Calculated properties

Within r2SCAN+D3(BJ), orthorhombic VO2At (#63) is found to have a cell volume per atom of 20.1 Å³/atom.
Within HSE06, tetragonal ZrRh2Au (#123) is found to have a computed electronic band gap of 0.00 eV.
Within LDA, orthorhombic MgRuSn (#47) (remark: without LO-TO splitting) is found to have a top zone-centre optical mode of 316 1/cm.
Within r2SCAN, cubic ScCdAu4 (#216) is found to have a lowest zone-center optical phonon frequency (negative if imaginary) of -46.04 1/cm.